Computed values

monoclinic Cs₂CaZn₂S₄ (space group C2/m), +2% strain along the [010] axis, no transverse cell relaxation; r²SCAN+D3(BJ)-ATM (remark: doubtful); mean electron effective mass: 0.33 electron masses
Cu2GaAlO4 (space group P-3m1); GGA-PBEsol; mean electron effective mass: 0.54 electron masses
cubic LiNbIrIn (space group F4̄3m); HSE; mean electron effective mass: 0.36 electron masses
triclinic C₈H₁₂O₄ (space group P1̄), at 2 gigapascals; r²SCAN+D3(BJ)-ATM; mean electron effective mass: 4.03 electron masses
Rb2AgCoCl6 (space group P-3m1); TASK (remark: doubtful); mean electron effective mass: 2.38 electron masses
triclinic C₂H₈Cl₂N₄O₂Zn (space group P1̄); rVV10; mean electron effective mass: 0.65 electron masses
rhombohedral LiCuPb₂Cl₆ (space group R3); MS1; mean electron effective mass: 1.18 electron masses
PbZrF6 (space group Cmme); mBJ (remark: doubtful); mean electron effective mass: 8.75 electron masses